1. amorphous SiO2 with 4.1 OH per 100 Å² of surface, reaction O-H* + HfCp2Cl2 → O-Hf(C5H5)2Cl* + HCl (HfCp2Cl2 = dichlorobis(cyclopentadienyl)hafnium) at a full inhibitor layer of (dimethylamino)trimethylsilane (bound by SiMe3(NMe2) + H* → SiC3H9* + C2H7N; 2.8 per nm²), 1.45 nm² cell: r2SCAN+rVV10 (remark: one patch of a glass that a learned potential made; the slab has a lower form) Bader charge of the reacting O atom at the transition state -1.49 e, Bader charge of the reacting H atom at the transition state 0.60 e, Bader charge of the reacting Hf atom at the transition state 2.29 e, Bader charge of the reacting Cl atom at the transition state -0.71 e